{"formula": "Rb₂TaBr₆", "sg": "Fm3̄m", "case": "constrained to the Cs₂TaBr₆ lattice", "xc": "PBEsol", "electronic density of states near the Fermi level (within about 0.2 eV) [states/eV per atom]": 0.993, "modulus of rigidity (Hill average) [GPa]": 5.21, "modulus of elasticity (Hill average) [GPa]": 13.00, "elastic stiffness coefficient c11 [GPa]": 13.78, "elastic stiffness coefficient c12 [GPa]": 6.00, "elastic stiffness coefficient c44 [GPa]": 6.34}
{"formula": "BaAsF", "sg": "Cmcm", "xc": "LDA", "remark": "doubtful: the k-mesh, or the interpolation on it, may be too coarse", "electronic density of states near the Fermi level (within about 0.2 eV) [states/eV per atom]": 0.177}
{"formula": "Ir₇Ni", "sg": "Fm3̄m", "case": "+3% [110] uniaxial strain", "xc": "PBEsol", "calculated energy band gap [eV]": 0.00}
{"formula": "LaPdAs", "sg": "P6̄m2", "xc": "LAK", "electronic density of states near the Fermi level (within about 0.2 eV) [states/eV per atom]": 0.262, "mean Fermi velocity ⟨v_F⟩ [10⁵ m/s]": 3.040}
{"formula": "CuNCO", "sg": "P2₁/m", "case": "+1.5% (001) biaxial strain", "xc": "HSE06+D3", "unit-cell parameter a [angstrom]": 3.565, "unit-cell parameter b [angstrom]": 5.771, "c lattice constant [angstrom]": 5.746, "D_calc [g/cm³]": 2.970, "nearest-neighbor distance averaged over all atoms [angstrom]": 1.357, "minimum distance from O to its nearest neighbors [angstrom]": 1.179}
{"formula": "La₄AsPTe₂", "sg": "Pmm2", "case": "-1% (001) biaxial strain", "xc": "PBEsol", "calculated energy band gap [eV]": 0.00}
{"formula": "Na₂MnSnSe₄", "sg": "I4̄", "case": "+1.2% [001] uniaxial strain", "xc": "r2SCAN", "net magnetic moment μ [μB/atom]": 0.00}
{"formula": "Cs₄AuH₃", "sg": "Fmmm", "case": "Fmm2 atomic arrangement", "xc": "HSE06", "cell volume per atom [Å³/atom]": 38.2}
{"formula": "Ba2GdSbO6", "sg": "P4/mmm", "case": "P4/mmm order with 67% unlike pairs", "xc": "PBEsol", "net magnetic moment μ [μB/atom]": 0.70}
{"formula": "ThZrTiO₆", "sg": "Cm", "case": "-1.6% [100] uniaxial strain", "xc": "r²SCAN+rVV10", "cell volume per atom [Å³/atom]": 13.6}
{"formula": "LaFeGa3", "sg": "I4mm", "xc": "PET-OMat-S (machine-learned potential)", "remark": "doubtful: it relaxed to a cell whose proportions differ from the given one's by over 8%", "E_form [eV/atom]": -0.37}
{"formula": "Zr₂TiCu₃", "sg": "P4/mmm", "xc": "PBEsol", "cell volume per atom [Å³/atom]": 15.8}
{"formula": "Al2B5N4Sb3", "sg": "R3m", "xc": "r²SCAN+rVV10", "D_calc [g/cm³]": 5.032, "nearest-neighbor distance averaged over all atoms [angstrom]": 1.834, "unit-cell parameter a [angstrom]": 3.027, "c lattice constant [angstrom]": 66.05, "first-shell ⟨d⟩ at the Sb site [angstrom]": 2.251}
{"formula": "Ti₂Cu₃", "sg": "P4/nmm", "xc": "r2SCAN", "electronic density of states near the Fermi level (within about 0.2 eV) [states/eV per atom]": 0.341, "spin polarisation near the Fermi level [%]": -1.64, "highest spin moment of any atom [μB]": 0.361}
{"formula": "Zr3TiO8", "sg": "P-43m", "case": "+2.4% biaxial strain in the (001) plane, other dimensions held", "xc": "MN15-L", "remark": "doubtful", "reciprocal of the direction-averaged inverse hole effective mass [m0]": 2.717}
{"formula": "Ta₃V₃In₂", "sg": "I4mm", "xc": "MACE-MPA-0 (machine-learned potential)", "modulus of rigidity (Hill average) [GPa]": 60.31, "modulus of elasticity (Hill average) [GPa]": 159.9, "elastic stiffness coefficient c11 [GPa]": 230.7, "elastic stiffness coefficient c12 [GPa]": 95.66, "elastic stiffness coefficient c13 [GPa]": 128.1, "elastic stiffness coefficient c33 [GPa]": 213.6}